We ran PBEsol ΔSCF on r2SCAN+rVV10 geometries on a Cl atom (in Cl3Ta; bonded to Ta; accepting an H bond from O; one of 3 alike) of the adsorbed product of the step O-H* + O-TaCl4* → (O)2TaCl3* + HCl (earlier: TaCl5 binds at O-H and loses Cl as HCl) on amorphous Ta2O5 surface at a coverage of 4.7 OH per nm² (adsorbate coverage of 0.79 per nm²) (remark: not checked against measurements; one small patch, and a learned potential made the glass; the surface is metastable, as it has a lower form; the product may have lower forms) and found that its Cl 2p3/2 CLS relative to gas-phase TaCl5 (Cl bonded to Ta, averaged over 5 atoms) is -3.36 eV.

We ran r2SCAN ΔSCF on r2SCAN+rVV10 geometries on a Cl atom (in Cl3Ta; bonded to Ta, and to 3 Ta of the surface; one of 2 alike) of reacted TaCl5 (split into Cl3Ta (on Ta) and 2 × Cl (on Ta)) on bare Ta(110) (coverage 0.81 per nm²) (remark: not checked against measurements; other products may be lower) and found that its ΔEB(Cl 2p3/2) + Φ(adsorbate-free surface), relative to the average over 5 Cl bonded to Ta in gaseous TaCl5 is -0.87 eV, its initial-state part of the Cl 2p3/2 shift (relative to Cl bonded to Ta in gaseous TaCl5, a mean over 5 such atoms, after adding the adsorbate-free surface's work function) is 1.70 eV and its final-state (screening) part of the Cl 2p3/2 shift (relative to Cl bonded to Ta in gaseous TaCl5, a mean over 5 such atoms, after adding the adsorbate-free surface's work function) is -2.57 eV.